Computed values

We ran r2SCAN+U+rVV10 on Rb2VI5Br (Fmm2) and found that its density of electronic states at εF is 0.40 per eV per atom.

When Ba3InGa4 (C2/m) is calculated with DFT (r2SCAN), the density of electronic states at εF is 0.52 per eV per atom.

When HfCoIrZn (F-43m) is calculated with DFT (r2SCAN), the density of electronic states at εF is 0.32 per eV per atom.

We ran DFT (r2SCAN) on Sc5Hf (Amm2) and found that its density of electronic states at εF is 1.10 per eV per atom.

We ran DFT (r2SCAN) on TiMoC2 (R3m) and found that its density of electronic states at εF is 0.045 per eV per atom.

When SrAg6Ga2 (P4/mmm) is calculated with DFT (r2SCAN), the density of electronic states at εF is 0.39 per eV per atom.

When Hf5Pd9P7 (Amm2) is calculated with DFT (r2SCAN), the density of electronic states at εF is 0.26 per eV per atom.

We ran DFT (r2SCAN) on AgAu4Sb (Cmmm) and found that its density of electronic states at εF is 0.32 per eV per atom.

We ran DFT (r2SCAN) on Ca2Pd7Al12 (P-6) and found that its density of electronic states at εF is 0.34 per eV per atom.

We ran DFT (r2SCAN) on Ca3Rh4Sb4 (Immm) and found that its density of electronic states at εF is 0.66 per eV per atom.

We ran DFT (r2SCAN) on BaZn2GaAl (I-4m2) and found that its density of electronic states at εF is 0.40 per eV per atom.

When Mn2FeNi (P4mm) is calculated with DFT (r2SCAN), the density of electronic states at εF is 0.40 per eV per atom.

We ran DFT (r2SCAN) on PbV4Se8 (C2/m) and found that its density of electronic states at εF is 0.37 per eV per atom.

When Sr2Pt4AuSi3 (P-4m2) is calculated with DFT (r2SCAN), the density of electronic states at εF is 0.45 per eV per atom.

When CrMnCuAu (I-4m2) is calculated with DFT (r2SCAN), the density of electronic states at εF is 0.42 per eV per atom.

When LaPd2InGa2 (P-3m1) is calculated with DFT (r2SCAN), the density of electronic states at εF is 0.57 per eV per atom.

When BaRh2Sb (R-3m) is calculated with r2SCAN+rVV10, the density of electronic states at εF is 0.42 per eV per atom.

When Ba3Ag2Ga2 (C2/m) is calculated with DFT (r2SCAN), the density of electronic states at εF is 0.84 per eV per atom.

When YSc4As5 (Immm) is calculated with DFT (r2SCAN), the density of electronic states at εF is 0.10 per eV per atom.

When TaSeS (R3m) is calculated with r2SCAN+rVV10, the density of electronic states at εF is 0.52 per eV per atom.

When Sr3LaMg8 (R3m) is calculated with DFT (r2SCAN), the density of electronic states at εF is 0.77 per eV per atom.

We ran r2SCAN+rVV10 on La2AlSb4 (P-4m2) and found that its density of electronic states at εF is 0.26 per eV per atom.

We ran DFT (r2SCAN) on CrMnPd6 (P4/mmm) and found that its density of electronic states at εF is 0.99 per eV per atom.

We ran DFT (r2SCAN) on Ti2Pd2Au (Cmcm) and found that its density of electronic states at εF is 0.70 per eV per atom.